First-principles data

rev-vdW-DF2 gives VSb3Te8 (R-3m) a net spin moment of 0.11 Bohr magnetons per atom.